PBEsol gives a (010) film of Cs2HOCl (about 9 Å thick (on the ordered crystal's own axes), with Tl for the outermost Cs) a VBM depth below vacuum of 4.52 eV.
r²SCAN+D3(BJ)-ATM predicts that an In5N3P2(11-20) slab (No. 160) (7.5-Å-thick slab) has a VBM depth below vacuum of 5.36 eV.
LDA predicts that the (100) surface of Ag2SnS2Se (Cmc21) (18.3 Å film) has a VBM depth below vacuum of 5.50 eV.
vdW-DF2 predicts that the (010) surface of cadmium mercury sulfide Cd2HgS3 (No. 36) (3.6-Å-thick slab) has a VBM depth below vacuum of 5.77 eV.
LDA predicts that the (11-20) surface of BaAlSnH (P3m1) (4.6 Å film) has a VBM depth below vacuum of 3.93 eV.
r²SCAN+D3(BJ) predicts that a Hg3STe2(010) slab (No. 36) (3.8-Å-thick slab) has a VBM depth below vacuum of 5.30 eV.
PBEsol predicts that an Al2Ga4AsSb5(100) slab (No. 5) (12.8-Å-thick slab) has a VBM depth below vacuum of 4.67 eV.
HISS gives the (10-10) surface of cobalt platinum fluoride CoPtF6 (No. 148) (5.8-Å-thick slab) (remark: doubtful) a VBM depth below vacuum of 9.55 eV.
HSE06@PBE predicts that the (001) surface of MgHf2O5 (Cmcm) (15.5 Å film) has a VBM depth below vacuum of 6.66 eV.
rSCAN gives the (110) surface of ZrSnS4 (Imma) (10.3 Å film) a VBM depth below vacuum of 6.49 eV.
r²SCAN+D3(BJ) predicts that a two-dimensional crystal of Ga4In2Te3Se3 (No. 8) (2 ML) (remark: doubtful) has a VBM depth below vacuum of 5.57 eV.
r²SCAN+D3(BJ)-ATM+SOC predicts that a Rb5H3Cl2(100) slab (No. 12) (12.5-Å-thick slab) has a VBM depth below vacuum of 3.66 eV.